{"formula": "Sc2Ni2Te (scandium nickel telluride)", "sg": "P-6m2", "xc": "PBEsol", "C33 [GPa]": 136.1, "C44 [GPa]": 2.06, "Poisson's ratio (Hill)": 0.459}
{"formula": "Cs5HBr4", "sg": "C2/m", "xc": "PBEsol", "static relative permittivity": 7.0}
{"formula": "PbB2ZrSO5", "sg": "P1", "xc": "HSEsol", "calculated energy gap [eV]": 4.24}
{"formula": "TiPtS2Se2", "sg": "P-3m1", "case": "under an applied pressure of 3 GPa", "xc": "HISS", "remark": "doubtful", "calculated direct gap Eg,dir [eV]": 0.911}
{"formula": "ScZrRuCu intermetallic", "sg": "P4mm", "xc": "vdW-DF3-opt2", "density of electronic states g(E) within roughly 0.2 eV on either side of the Fermi level [states/eV per atom]": 0.807}
{"formula": "VTa4NbC6 (vanadium tantalum niobium carbide)", "sg": "P3m1", "xc": "optB86b-vdW", "mean atomic volume [Å^3/atom]": 10.8}
{"formula": "Ni4N (nickel nitride)", "sg": "Pm-3m", "case": "(001) in-plane biaxial strain of -2.4%", "xc": "HSE06", "calculated energy gap [eV]": 0.00}
{"formula": "CaCdRuZn3 intermetallic", "sg": "R3m", "xc": "optPBE-vdW", "mean atomic volume [Å^3/atom]": 18.0}
{"formula": "SnGe", "sg": "P63mc", "case": "-1% uniaxial strain along [0001]", "xc": "SCAN", "mean atomic volume [Å^3/atom]": 28.6}
{"formula": "Na2LaBiS4 (sodium lanthanum bismuth sulfide)", "sg": "P2/m", "case": "+0.5% axial strain in the [100] direction", "xc": "PBEsol", "lowest Γ-point phonon frequency excluding acoustic modes (imaginary reported as negative) [1/cm]": 54.33, "⟨ε∞⟩": 6.659, "static refractive index n(0) averaged over directions": 2.580}
{"formula": "ZnInGaTe2S2", "sg": "P1", "xc": "r2SCAN+D3(BJ)", "ΔEf [eV atom⁻¹]": -0.67}
{"formula": "LaAg2In intermetallic", "sg": "Fm-3m", "xc": "PBEsol", "ΔEf [eV atom⁻¹]": -0.38}
{"formula": "K2AuH5 (potassium gold hydride)", "sg": "I4mm", "xc": "MS2", "mean atomic volume [Å^3/atom]": 17.2}
{"formula": "Pd2AuZn3", "sg": "P4/mmm", "case": "+1.5% biaxial strain in the (001) plane", "xc": "revTPSS", "density of electronic states g(E) within roughly 0.2 eV on either side of the Fermi level [states/eV per atom]": 0.326}
{"formula": "GaAlNAs", "sg": "R3m", "case": "+2.4% shear strain between [0001] and [11-20]", "xc": "PBEsol", "electrical resistivity at 300 K [micro-ohm cm]": 48.8}
{"formula": "KMg2GaO4 (potassium magnesium gallium oxide)", "sg": "I-42m", "xc": "MACE-MPA-0 (machine-learned potential)", "remark": "without LO-TO splitting", "top zone-centre optical mode [1/cm]": 597}